DFT results

SiGeN2F2 (Cmmm) was studied in PBE+D3(BJ), where its computed min. direct gap equals 1.853 eV.